Computed values

Calculations on an N vacancy near the interface of Si3N4 on the polar faces of Al0.25Ga0.75N (5.5 Å into the amorphous Si3N4 from interface 1, the metal face, (0001), of Al0.25Ga0.75N against Si3N4, at a site bonded to 3 Si) with TASK (remark: one site in one model; shallow levels aren't counted; the defect moves or rebonds away from this site) yield a q(E_F = E_VBM), Al₀.₂₅Ga₀.₇₅N of 1 e and a lowest-energy charge state with the Fermi level at the Al₀.₂₅Ga₀.₇₅N CBM of -1 e.